DFT results

| crystal | symmetry | case | method | remark | result | measured |
|---|---|---|---|---|---|---|
| CaMg$_{2}$Ag$_{2}$ | I4/mmm | (100) in-plane biaxial strain of +2% | r2SCAN meta-GGA | - | lowest optical phonon frequency at Γ (imaginary shown as negative) 80.37 1/cm | - |
| CsScGeBr$_{6}$ | P312 | at 2 GPa | DFT (PBEsol) | - | average high-frequency dielectric constant 4.316; direction-averaged n(0) 2.078 | - |
| Co$_{2}$FeGa | P4/mmm | - | HSE06 hybrid DFT | - | net magnetic moment μ 1.4 Bohr magnetons per atom | Co2FeGa (Fm-3m): saturation moment per atom = 1.3 μB (low temperature compared to Tc, SQUID magnetometry) |
| KICl2 | P63/mmc | - | DFT (PBEsol) | - | elastic constant C$_{44}$ -0.05 GPa | - |
| Au2MnZrSe4 | Fmm2 | - | PET-OMat-S+D3(BJ) (machine-learned potential) | - | maximum phonon frequency at Γ (simulation cell) 256.5 1/cm | - |
| ZrTaHf$_{2}$ | Fm$\bar{3}$m | - | DFT (PBEsol) | - | K$_{0}$ 123 GPa | - |
| FeCo$_{3}$Ni$_{2}$ | P2/m | - | DFT-LDA | doubtful: it includes the strain energy of another functional's geometry | formation energy 0.0 eV/atom | - |
| ordered CaSi$_{0.5}$Ge$_{0.5}$O$_{3}$ | Fm$\bar{3}$m | - | AM05 | - | orientationally averaged effective hole mass (harmonic average) 0.888 m_0; arithmetic mean of the Voigt and Reuss shear moduli 140.7 GPa; Hill Young's modulus E$_{H}$ 345.5 GPa; maximum phonon frequency at Γ (simulation cell) 905.5 1/cm; isotropic Poisson ratio (VRH) 0.228; polycrystalline longitudinal elastic wave velocity v$_{l}$ 9.254 km s⁻¹ | - |
| CsNa$_{2}$Sc$_{3}$Se$_{6}$ | Cm | - | PET-OMat-S (machine-learned potential) | - | lowest optical phonon frequency at Γ (imaginary shown as negative) 59.04 1/cm | - |
| Ta3Ir6CuAu2 | Immm | - | DFT (PBEsol) | - | polycrystalline longitudinal elastic wave velocity v$_{l}$ 4.868 km s⁻¹; transverse sound velocity v$_{t}$ of the polycrystalline aggregate 2.572 km s⁻¹; Debye temperature Θ$_{D}$ from the average sound velocity 346.9 K | - |
| Mn2Fe4Al3In3 | I4/mmm | - | DFT (PBEsol) | - | DOS within ~0.4 eV of E$_{F}$ 1.033 states/eV per atom; spin polarisation in the vicinity of the Fermi level -59.20 %; arithmetic mean of the Voigt and Reuss shear moduli 31.33 GPa; Hill Young's modulus E$_{H}$ 85.02 GPa; maximum phonon frequency at Γ (simulation cell) 304.7 1/cm; largest atomic spin magnetic moment 2.574 μB | - |
| ordered Mg$_{0.5}$Zn$_{0.5}$O | Pmmn | - | rigid-ion Morse (force field) | - | volume per atom 9 Å³/atom | - |
| PbSTe | P63mc | - | rVV10 | doubtful | DOS within ~0.2 eV of E$_{F}$ 0.929 states/eV per atom | - |
| magnetite (Fe$_{3}$O$_{4}$) | Fd$\bar{3}$m | under uniaxial strain of -1.5% in the [001] direction | r2SCAN+rVV10 | - | DOS within ~0.4 eV of E$_{F}$ 0.464 states/eV per atom; spin polarisation in the vicinity of the Fermi level -99.82 %; largest atomic spin magnetic moment 3.953 μB; E$_{strained}$ − E$_{unstrained}$ 0.985 meV per atom; uniaxial stress σ (positive in tension) -1.946 GPa | unstrained Fe3O4 (Fd-3m): ordered moment = 3.6 μB (single crystal, for Fe, 298 K, B (octahedral) site, possibly 1.2% Ti, room temperature uncertain) |
| Ta$_{2}$VC$_{2}$ | R$\bar{3}$m | - | HSE06 hybrid DFT | - | volume per atom 12 Å³/atom | - |
| Be$_{4}$CdS$_{5}$ | I$\bar{4}$m2 | - | r2SCAN meta-GGA | - | K$_{0}$ 89 GPa | - |